- zircon (ZrSiO$_{4}$), oxygen monovacancy ($\mathrm{V_{O}}$), charge -1, spin 1/2, about Cs symmetry, nucleus: Zr with 7 O at 2.21 to 2.37 Å, with the most spin: DD-PBE0 on HSE06 geometries (remark: not checked against measurements) e²qQ/h (⁹¹Zr) 42.0 MHz